Computed values

r²SCAN on r²SCAN+rVV10 geometries run on trimethylsilylated α-cristobalite SiO2(101) (2.4 OSiMe3/nm², 2.4 OH/nm²), intact adsorbed H2O, coverage 0.61 per nm² (remark: one of several forms of this termination) finished: shift of the vacuum level by the adsorbate (relative to the adsorbate-free surface) = 0.02 eV
HSE06 on r²SCAN+rVV10 geometries run on wurtzite AlN with Si on 4.17% of the cation sites and C on 4.17% of the anion sites, stress-free, one quasi-random Al46Si2C2N46 cell, uniform polarization reversal through the layered hexagonal structure (remark: not checked against measurements) finished: switching barrier = 244.9 meV per formula unit
r2SCAN run on amorphous Ga-Zn oxide (Ga:Zn = 1:1), O atom (bonded to 1 Ga and 2 Zn; 3.38 Å from the defect) at interstitial H (charge -1; as H on metal; nearest metals Ga at 1.6 Å, Ga at 2.5 Å, Zn at 2.7 Å, Ga at 2.8 Å and Zn at 3.0 Å) (remark: not checked against measurements; a learned potential made the glass; usually not the lowest form at this charge; includes a lasting rearrangement of the glass; without the cell's charged background, about 0.2 eV higher per unit of positive charge; with the core hole its sign may differ) finished: initial-state O 1s binding-energy shift (relative to its element's mean in the defect-free film) = -0.58 eV, initial-state O 1s binding-energy shift (relative to the same atom without the defect) = -0.15 eV
PBE0-D3(BJ) on r²SCAN+rVV10 geometries run on hydrogenated amorphous carbon (a-C:H) with 36% H (modelled as C96H54), reaction C=C + HBr → C(Br)-CH of one molecule with one C=C bond, at one 1.37 Å bond picked for a low product, with the attacked C bonded to 1 H and 2 C, and the double bond's other C to 3 C at angles of 108° and 127° to the bond (remark: the same calculation in r2SCAN+rVV10 missed its lab check on reaction energies; the glass is a bond-switching model) finished: reaction energy (from the free gas and the empty glass, negative if favourable) = -1.89 eV
transition-state theory with Eckart tunneling on PBE0-D3(BJ)//ωB97X-D3(BJ) (ωB97X-V for some structures) run on gas-phase silylation Ni(dmap)2 + SiH2Cl2 → Ni(SiHCl2)(dmap) + Hdmap, Hdmap: 1-dimethylamino-2-propanol, dmap: 1-dimethylamino-2-propoxide (remark: not checked against measurements; needs a change of spin, so may be far slower; another path, which needs no crossing of spins, may set the rate) finished: log10 of the rate constant in cm³ molecule⁻¹ s⁻¹ (100 °C, triplet path, high-pressure limit) = -20.3, log10 of the rate constant in cm³ molecule⁻¹ s⁻¹ (200 °C, triplet path, high-pressure limit) = -19.0, log10 of the rate constant in cm³ molecule⁻¹ s⁻¹ (300 °C, triplet path, high-pressure limit) = -18.3, log10 of the rate constant in cm³ molecule⁻¹ s⁻¹ (400 °C, triplet path, high-pressure limit) = -17.7
r2SCAN run on amorphous In-Ga-Zn-O (In:Ga:Zn = 2:1:1), nearest metal to an H on metal at interstitial H (charge -1) (remark: such values missed their lab check; a learned potential made the glass; some sites include a lasting rearrangement of the glass; most sites probably have a lower form) finished: size of the quadrupole coupling C_Q of ⁷¹Ga (highest of 8 sites where that is Ga) = 28.9 MHz, scatter (1σ) of the size of the quadrupole coupling C_Q of ⁷¹Ga (over 8 sites where that is Ga) = 9.5 MHz
r²SCAN ΔSCF on HSE06 geometries run on ZrO2/SiO2 on Si(001), Si atom (bonded to 4 Si at 2.37 to 2.40 Å; 6.7 Å from the defect's centre; 1.6 Å into the Si from the Si/SiO2 interface at the channel's upper face) at interstitial H (charge -1; 2.7 Å into the amorphous SiO2 from the SiO2/ZrO2 interface nearest the channel's upper face) in a stack (remark: atoms' shifts narrowly missed their lab check; one small model of the interface; the frozen core made Si's shifts 12% too large in test molecules) finished: core-level Si 2p binding-energy shift (relative to the mean line inside the Si without the defect) = -0.10 eV
PBEsol ΔSCF on HSE06 geometries run on monoclinic HfO2(001) film on an amorphous SiO2 substrate, O atom (bonded to 2 Si at 1.67 to 1.71 Å and 1 Hf at 2.79 Å; 5.0 Å from the defect's centre; 1.1 Å into the amorphous SiO2 from the interface) at an O vacancy (charge +2; 2.5 Å into the monoclinic HfO2 from the interface) in a stack (remark: atoms' shifts narrowly missed their lab check; one small model of the interface) finished: core-level O 1s binding-energy shift (relative to the same atom without the defect) = 0.83 eV, initial-state part of the O 1s shift (relative to the same atom without the defect) = 1.03 eV, final-state (screening) part of the O 1s shift (relative to the same atom without the defect) = -0.20 eV
LAK on r²SCAN geometries run on In-Zn-O in the amorphous phase (In:Zn at. ratio 1:5), O atom (bonded to 2 In and 2 Zn at 1.88 to 2.30 Å), defect-free, quenched sample 3 (remark: such values missed their lab check; a learned potential made the glass) finished: quadrupole coupling C_Q of ¹⁷O = -2.02 MHz
ωB97M-V//ωB97X-D3(BJ) run on gas-phase product complex of the ligand metathesis Co(acac)2 + BCl3 → Co(acac)Cl + BCl2OC(CH3)(CHC(CH3)(O)), quartet; acac: acetylacetonate (remark: not checked against measurements) finished: enthalpy at 298 K relative to the separated reactants = -153.6 kJ/mol
harmonic transition-state theory on rev-vdW-DF2 run on the reaction CH3CH2I* → CH2CH2I* + H* on Ru(0001) precovered with 0.6 cymene per nm², 1.59 nm² cell, cymene: p-cymene (remark: this method missed its lab check on clean surfaces' barriers; any barrier to entering the layer is left out; the saddle is mainly another motion than the bond's breaking; may be too fast, as any rise to the separated fragments isn't counted; a reactant or product has no intact minimum; further bonds break past the saddle) finished: log10 of the reaction probability per collision from the gas (300 °C, if the layer doesn't block it) = 0.0
r2SCAN run on N on O's site with added H near the interface of amorphous Al2O3 on amorphous InGaZn4O7, 6.4 Å into the amorphous InGaZn4O7 from interface 1 (remark: one site in one model; a nearby site is lower; a lower state of another sort isn't counted; includes a wider rearrangement of the stack; not checked against measurements) finished: binding energy (positive if bound) relative to a free H atom (charge +5 before and after) = 3.77 eV
RPBE//r²SCAN+rVV10 run on α-AlF3(01-12) at its fivefold site, ligand transfer F* + B(CH3)3 → CH3* + BF(CH3)2, which hands CH3 to a top Al atom (originally bonded to 5 F), 1.92 nm² cell (remark: r2SCAN+rVV10 missed its lab check on barriers) finished: activation barrier (from the adsorbed state) = 0.81 eV, transition-state energy (relative to the separated reactants) = 1.06 eV, reverse barrier (from the adsorbed products) = 0.17 eV, overall barrier (largest rise from any state to a later one, desorption included) = 1.26 eV
rev-vdW-DF2 run on SiH3Cl adsorbed on a PtSi(011) slab (axes b < a < c), Si-terminated and precovered with 5.1 F per nm², 1.58 nm² cell finished: longest Si-H bond length within the adsorbate = 1.49 Å, Si-Cl bond length within the adsorbate = 2.08 Å
HSE06+D3(BJ) run on V_O near the a-Al2O3/1L-WSe2 interface, 5.8 Å into the amorphous Al2O3 from interface 1, at a site bonded to 4 Al (remark: one site in one model; a metastable level; this method missed its lab check) finished: transition level above valence band of monolayer WSe2 (+1/0) = 1.25 eV, transition level below conduction band of monolayer WSe2 (+1/0) = 0.49 eV, transition level above valence band of amorphous Al2O3 (+1/0) = 3.56 eV, transition level below conduction band of amorphous Al2O3 (+1/0) = 1.87 eV
r²SCAN+rVV10 on rescaled r²SCAN geometries run on Mo2C (molybdenum hemicarbide) (Pbcn, orthorhombic), sulfur diffusing interstitially, at rest S takes a site of C and pushes that atom out (remark: not checked against measurements; the lowest interstitial has a host atom off its site, which may take a high barrier to reach; in the undisturbed crystal it would dissolve less, bind to vacancies more strongly and perhaps move faster; reaching this path from the most stable site may cost more) finished: migration barrier for diffusion in three dimensions (without zero-point energy) = 2.56 eV, migration barrier for diffusion in three dimensions (with zero-point energy from r2SCAN) = 2.56 eV